{"formula": "CaYCuS₃", "sg": "Pnma, orthorhombic", "xc": "r²SCAN", "mean electron mass [electron masses]": 0.93}
{"formula": "Rb2BaCdP2", "sg": "Pmc21", "xc": "r2SCAN+rVV10", "mean electron mass [electron masses]": 0.20}
{"formula": "LaY₃V₄O₁₆", "sg": "C222, orthorhombic", "xc": "r²SCAN", "mean electron mass [electron masses]": 1.30}
{"formula": "ordered RaTe₀.₂₅Se₀.₇₅", "sg": "Pmmm, orthorhombic", "xc": "r2SCAN+rVV10", "mean electron mass [electron masses]": 0.44}
{"formula": "C₁₅H₁₅Cl₅Cu₅N₃S₃", "sg": "Cm, monoclinic", "xc": "r2SCAN+rVV10", "mean electron mass [electron masses]": 3.40}
{"formula": "Ra₄Mn₃AmO₁₂", "sg": "R-3m, rhombohedral", "xc": "r2SCAN+U", "mean electron mass [electron masses]": 43.00}
{"formula": "Pb(OH)Cl", "sg": "C2/m, monoclinic", "xc": "r2SCAN+rVV10", "mean electron mass [electron masses]": 0.46}
{"formula": "Cm(CN₂)F", "sg": "Cmcm, orthorhombic", "xc": "r²SCAN", "mean electron mass [electron masses]": 1.40}
{"formula": "PrHIBr", "sg": "P-3m1", "xc": "r2SCAN+rVV10", "mean electron mass [electron masses]": 1.40}
{"formula": "Rb₂CrCl₅", "sg": "P4/mmm, tetragonal", "xc": "r2SCAN+U+rVV10", "mean electron mass [electron masses]": 0.95}
{"formula": "KSbF₅", "sg": "Cm, monoclinic", "xc": "r²SCAN", "mean electron mass [electron masses]": 1.90}
{"formula": "MgGeTeO₆", "sg": "P-31c, trigonal", "xc": "r²SCAN", "mean electron mass [electron masses]": 0.40}
{"formula": "Pb₂MgUO₆", "sg": "P2₁/c, monoclinic", "xc": "r²SCAN", "mean electron mass [electron masses]": 11.00}
{"formula": "Y₂OTe₂", "sg": "C2/m, monoclinic", "xc": "r2SCAN+rVV10", "mean electron mass [electron masses]": 0.33}
{"formula": "Na₂PdCr₂O₈", "sg": "P-1, triclinic", "xc": "r²SCAN", "mean electron mass [electron masses]": 2.00}
{"formula": "Ag₂InAsSe₄", "sg": "P1, triclinic", "xc": "r2SCAN+rVV10", "mean electron mass [electron masses]": 0.39}
{"formula": "KUI₆", "sg": "C2/m, monoclinic", "xc": "r2SCAN+rVV10", "mean electron mass [electron masses]": 9.20}
{"formula": "Y₃AgSnS₇", "sg": "P6₃, hexagonal", "xc": "r²SCAN", "mean electron mass [electron masses]": 0.77}
{"formula": "C₄H₁₂F₆N₁₀Si", "sg": "P-1, triclinic", "xc": "r2SCAN+rVV10", "mean electron mass [electron masses]": 3.00}
{"formula": "Sr₂ScUS₆", "sg": "P2₁/c, monoclinic", "xc": "r²SCAN", "mean electron mass [electron masses]": 3.70}
{"formula": "BaYbCo₄O₇", "sg": "Cc, monoclinic", "xc": "r2SCAN+U", "mean electron mass [electron masses]": 30.00}
{"formula": "Li₂MgSnCl₆", "sg": "R3, rhombohedral", "xc": "r²SCAN", "mean electron mass [electron masses]": 1.20}
{"formula": "LiTl₂VBr₆", "sg": "P-1, triclinic", "xc": "r2SCAN+U+rVV10", "mean electron mass [electron masses]": 9.20}
{"formula": "Sr(NH₃)₂Br₂", "sg": "C2/m, monoclinic", "xc": "r2SCAN+rVV10", "mean electron mass [electron masses]": 0.42}
{"formula": "AgIn₄AlSe₈", "sg": "P-42m, tetragonal", "xc": "r2SCAN+rVV10", "mean electron mass [electron masses]": 0.17}
{"formula": "PbAl2GeO6", "sg": "C2/c", "xc": "r²SCAN", "mean electron mass [electron masses]": 1.40}
{"formula": "C₁₀H₈Br₂Fe", "sg": "P2₁, monoclinic", "xc": "r2SCAN+rVV10", "mean electron mass [electron masses]": 6.20}
{"formula": "Li₂Sr₃Zn₂P₄", "sg": "P-3m1, trigonal", "xc": "r²SCAN", "mean electron mass [electron masses]": 0.20}
{"formula": "EuHf(PO₄)₂", "sg": "C2/m, monoclinic", "xc": "r²SCAN", "mean electron mass [electron masses]": 1.40}
{"formula": "CsNdF4", "sg": "P4/mmm", "xc": "r²SCAN", "mean electron mass [electron masses]": 0.82}
{"formula": "C₁₉H₁₆ClNO₂", "sg": "P-1, triclinic", "xc": "r2SCAN+rVV10", "mean electron mass [electron masses]": 14.00}
{"formula": "Zn₂AlCr₃Se₈", "sg": "R-3m, rhombohedral", "xc": "r²SCAN", "mean electron mass [electron masses]": 1.20}